DFT results

Calculations on Ba3Mg2CdO6 in C2, #5 with CAM-B3LYP yield a G_Hill of 37.11 GPa, a Young's modulus (Voigt–Reuss–Hill average) of 96.91 GPa, a frequency of the highest optical mode at Γ in the computed cell of 629.6 cm^-1, an energy relative to the composition-weighted average of BaMgO2 and BaCdO2 in their P3121 forms of 2.298 meV atom⁻¹, a Hill-averaged Poisson ratio of 0.306 and an aggregate compressional wave velocity VP of 5.053 km/s.